Calculated properties

monoclinic Bi2 I1 In1 S4 (C2/m) by PET-MAD-S 1.6 (machine-learned potential) => average volume per atom 27.2 Å^3/atom
trigonal ordered Zr0.6Ti0.4S1.4Se0.6 (P3m1) by DFT (LDA) (remark: doubtful: it includes the strain energy of another functional's geometry) => ΔEf -1.45 eV per atom
Ni5Mn2Sb (I4/mmm) by DFT-r2SCAN => ΔEf -0.18 eV per atom
Ag2SiS3 (Cc) by DFT-r2SCAN => average Si-site bond length (4 nearest neighbors) 2.150 Å
Te2PtS6 (C2/m), +0.75% uniaxial strain along [010] by rev-vdW-DF2 => average volume per atom 23.4 Å^3/atom
orthorhombic ordered In0.6Al0.4P0.6Sb0.4 (Imm2), uniaxial ε_[100] = +1%, ε⊥ = 0 by DFT-PBEsol => conduction-band effective mass 0.06 m₀
W2CoCuAl4 (R-3m) by SevenNet-0 (machine-learned potential) => elastic stiffness coefficient c11 159.7 GPa, elastic stiffness coefficient c12 129.4 GPa, elastic stiffness coefficient c13 122.2 GPa, elastic stiffness coefficient c33 196.1 GPa, elastic stiffness coefficient c44 10.63 GPa
orthorhombic As1 B1 Mn1 O1 (Pmc2_1) by PBEsol+U => net magnetization 0.00 μB/atom